DFT results

Within r2SCAN+rVV10, a S adatom on Cu(111) (remark: this method missed its lab check on barriers) is found to have a minimum activation energy for surface diffusion by hopping of 0.159 eV.
a Ru adatom on Rh(111) was studied in RPBE (remark: the same calculation in r2SCAN+rVV10 missed its lab check on barriers; functionals disagree on its spin), where its minimum activation energy for surface diffusion by hopping equals 0.179 eV.
Within r2SCAN+rVV10, a lone Al adatom on an Ta-doped Al(111) surface (1/4 of top-layer sites substituted) (remark: not checked against measurements; the added element's arrangement is assumed) is found to have a minimum activation energy for surface diffusion by hopping of 0.365 eV and a surface exchange barrier of 0.546 eV.
a Ti adatom on Ni(111) was studied in r2SCAN+rVV10 (remark: this method missed its lab check on barriers), where its minimum activation energy for surface diffusion by hopping equals 0.117 eV.
Within HSE06//r2SCAN+rVV10, a single C adatom on bare AlN(10-10) (remark: the same calculation in r2SCAN+rVV10 missed its lab check on barriers) is found to have a minimum activation energy for surface diffusion by hopping of 2.303 eV and a hopping diffusion barrier along the second easiest direction of 2.742 eV.
a single Ir adatom on Ir(111) under 3% of biaxial tension was studied in RPBE (remark: not checked against measurements), where its minimum activation energy for surface diffusion by hopping equals 0.685 eV.
a single Co adatom on bare CoSi2(111), ending in a Si-Co-Si trilayer was studied in r2SCAN+rVV10 (remark: this method missed its lab check on barriers), where its minimum activation energy for surface diffusion by hopping equals 1.720 eV.
Within r2SCAN+rVV10, a single Co adatom on one layer of pseudomorphic Nb on Mo(110) (remark: not checked against measurements; functionals disagree on its spin; the added element's arrangement is assumed) is found to have a minimum activation energy for surface diffusion by hopping of 0.323 eV.
Within RPBE, a single Co adatom on fcc Co(100) (remark: the same calculation in r2SCAN+rVV10 missed its lab check on barriers) is found to have a minimum activation energy for surface diffusion by hopping of 0.682 eV and a surface exchange barrier of 0.974 eV.
the Cu monomer on Ru(0001) with a quarter of the first-layer atoms replaced by Mn was studied in RPBE (remark: not checked against measurements; the added element's arrangement is assumed), where its minimum activation energy for surface diffusion by hopping equals 0.245 eV.
Within GGA-PBEsol, a single Ru adatom on W(110) with Mo in a quarter of its top layer (remark: not checked against measurements; the added element's arrangement is assumed) is found to have a minimum activation energy for surface diffusion by hopping of 0.974 eV.
Within rev-vdW-DF2, a single Pt_ad on TiN(111) + 1 ML O (adlayer at the next N lattice positions) (remark: the same calculation in r2SCAN+rVV10 missed its lab check on barriers; the adatom is metastable, as it's lower once it enters or rearranges the surface; an idealized termination) is found to have a minimum activation energy for surface diffusion by hopping of 0.271 eV.
a single Co adatom on a MoTe2 monolayer was studied in HSE06//r2SCAN+rVV10 (remark: the same calculation in r2SCAN+rVV10 missed its lab check on barriers; the adatom is metastable, as it's lower once it enters or rearranges the surface; assumes that the spin changes freely along the path), where its minimum activation energy for surface diffusion by hopping equals 0.102 eV.
a single cobalt adatom on the silicon (100)-(2×1) surface with one chlorine atom bonded to every dimer atom was studied in rev-vdW-DF2 (remark: the same calculation in r2SCAN+rVV10 missed its lab check on barriers; it lies within the top layers, so is no ordinary adatom; functionals disagree on its spin), where its minimum activation energy for surface diffusion by hopping equals 1.432 eV.
Within r2SCAN+rVV10, the Cu monomer on Ta(110) with a quarter of the first-layer atoms replaced by Ga (remark: not checked against measurements; a lower route may have been missed; the added element's arrangement is assumed) is found to have a minimum activation energy for surface diffusion by hopping of 0.557 eV.
a Zn monomer on bare GaN(10-10) was studied in HSE06//r2SCAN+rVV10 (remark: the same calculation in r2SCAN+rVV10 missed its lab check on barriers), where its minimum activation energy for surface diffusion by hopping equals 0.621 eV and its hopping diffusion barrier along the second easiest direction equals 0.798 eV.
Within r2SCAN+rVV10, a single Ru adatom on bare C54-TiSi2(001) (remark: this method missed its lab check on barriers; the adatom is metastable, as it's lower once it enters or rearranges the surface; it may sink or react before it hops; probably depends on the cell's size; the thin slab distorts; the surface is metastable, as it has a lower form) is found to have a minimum activation energy for surface diffusion by hopping of 0.499 eV and a hopping diffusion barrier along the second easiest direction of 0.536 eV.
Within r2SCAN+rVV10, a single Co adatom on graphene (remark: this method missed its lab check on barriers; functionals disagree on its spin) is found to have a minimum activation energy for surface diffusion by hopping of 0.071 eV.
a single Ti adatom on the Ti(0001) surface was studied in GGA-PBEsol (remark: the same calculation in r2SCAN+rVV10 missed its lab check on barriers; the program warned about an electronic state), where its minimum activation energy for surface diffusion by hopping equals 0.104 eV.
a single Mo adatom on monolayer MoS2 under 3% of biaxial tension was studied in r2SCAN+rVV10 (remark: this method missed its lab check on barriers; assumes that the spin changes freely along the path), where its minimum activation energy for surface diffusion by hopping equals 1.615 eV.
a single Cu adatom on bare wurtzite ZnO(10-10) was studied in HSE06//r2SCAN+rVV10 (remark: the same calculation in r2SCAN+rVV10 missed its lab check on barriers), where its minimum activation energy for surface diffusion by hopping equals 0.419 eV and its hopping diffusion barrier along the second easiest direction equals 0.936 eV.